DFT results

SrMgCuSi₂ [I-4m2] by DFT (r2SCAN) => unscreened plasma energy of free electrons 4.31 eV, least unscreened plasma energy over polarisations 3.97 eV, lowest plasmon 13.94 eV, sunlight absorbed by an opaque piece 53 %, daylight through a 10 nm film 33 %, width of hyperbolic range 0.10 eV
Sc₆PdAl₅ [Cmmm] by DFT (r2SCAN) => width of hyperbolic range 0.00 eV, mean interband ε2 from 800 to 2500 nm 30
GdAgSeS [P21] by r²SCAN shifted to the HSE06 gap => refractive index at 589 nm (nearly perpendicular to the bc plane) 2.92, refractive index at 589 nm (along b) 3.00, refractive index at 589 nm (at 6° from c) 3.00
Mg₂Pt₅Ge [Pbam] by DFT (r2SCAN) => permittivity at 633 nm (ε1) -9.8, permittivity at 633 nm (ε2) 37
Ba₂LaFe₂O₇ [I4/mmm] by r²SCAN+U => electrons per atom (filled shells, Ba 5p) 5.9, band centre from the Fermi level (filled shells, Ba 5p) -11.63 eV, electrons per atom (filled shells, La 5d) 1.1, band centre from the Fermi level (filled shells, La 5d) -3.50 eV, electrons per atom (filled shells, La 4f) 0.2, band centre from the Fermi level (filled shells, La 4f) -2.56 eV
Y3Ni3Sb4 [I-43d] by DFT (r2SCAN) => volume 21.2 Å³ per atom
TlIn₃Br₄ [Cmmm] by r²SCAN+rVV10 shifted to the HSE06 gap => refractive index at long wavelengths 2.41, electronic permittivity 5.80, refractive index at 589 nm 2.71, birefringence at long wavelengths 0.001, birefringence at 589 nm 0.001, onset of direct absorption at 1 per μm 1.69 eV
Ti5Si [P-62m] by DFT (r2SCAN) => reflectance (450 nm) 57 %, reflectance (550 nm) 58 %, reflectance (633 nm) 57 %, reflectance (650 nm) 58 %